TiVSiC3 (#156) (at 1.5 GPa) was studied in r2SCAN (remark: without LO-TO splitting), where its maximum zone-center phonon frequency (no LO-TO splitting) equals 799 cm⁻¹.

Within r2SCAN, InB3Sb4 (Cm) (remark: without LO-TO splitting) is found to have a maximum zone-center phonon frequency (no LO-TO splitting) of 574 cm⁻¹.

Mn2OSe (#122) (on the lattice of Zn2OSe) was studied in r2SCAN (remark: without LO-TO splitting), where its maximum zone-center phonon frequency (no LO-TO splitting) equals 540 cm⁻¹.

BiAgSTe (#160) was studied in r2SCAN (remark: without LO-TO splitting), where its maximum zone-center phonon frequency (no LO-TO splitting) equals 183 cm⁻¹.